c-In2O3, vacancy–gallium complex (VIn–GaIn), charge 0, spin 1/2, on the In site with 6 O at a mean 2.19 Å and the In site with 6 O at a mean 2.19 Å, about C1 symmetry, nucleus: O with 1 O at 1.31 Å and 2 In at 2.45 to 2.49 Å, with the most spin by DD-PBE0 on HSE06 geometries (remark: the sign means little, as η is near 1) -> C_Q(¹⁷O) -14.0 MHz
α-quartz O2Si, oxygen–germanium complex (O(i)–Ge(Si)), charge +1, spin 1/2, about C1 symmetry, nucleus: O with 1 O at 1.31 Å and 1 Ge at 1.93 Å, part of the defect and with the most spin by DFT-HSE06 (remark: the sign means little, as η is near 1) -> C_Q(¹⁷O) -13.5 MHz, η_EFG 0.94